DFT results

Q: What does HSE06 + Boltzmann transport with a constant mean free path give for orthorhombic TiRhSi (Pnma) (r2SCAN structure, axes b < a < c) (remark: the same calculation in r2SCAN missed its lab check; a component's sign depends on the scattering that is assumed)?
A: The ordinary Hall effect (OHE) coefficient in a weak a-axis magnetic field at 295 K (negative for electrons) is -1.41 ×10⁻¹⁰ m³/C, the normal Hall coefficient at 295 K (low field along b, negative for n-type conduction) is 2.35 ×10⁻¹⁰ m³/C, the low-field ordinary Hall coeff. (295 K, B ∥ c, n-type negative) is 0.646 ×10⁻¹⁰ m³/C and the directional mean of the ordinary Hall coefficient for ωcτ ≪ 1 at 295 K (RH < 0 for electrons) is 0.531 ×10⁻¹⁰ m³/C.